First-principles data

[r²SCAN] Sr₂Pd₂Cd(011) surface in Immm: surface energy γ = 0.71 J/m2
[r²SCAN] LiRh₆As₄(101̄1) surface in P6̄m2, different surface termination: surface energy γ = 1.34 J/m2
[r2SCAN+rVV10] RbSiHSe in C2/m, (100) surface: surface energy γ = 0.24 J/m2
[r²SCAN] A15 Mo₃Ge(110) surface in Pm3̄n: surface energy γ = 2.48 J/m2
[r2SCAN+rVV10] Bi₂NF₃(001) surface in C2: surface energy γ = 0.24 J/m2
[r²SCAN] Hf₂V₃Os(022̄1) surface in R3̄m: surface energy γ = 2.80 J/m2
[r²SCAN] sodium fluoride(112̄0) surface in P6₃/mmc: surface energy γ = 0.68 J/m2
[PBE] YPb3 in Pm-3m, (111) surface: surface energy γ = 0.39 J/m2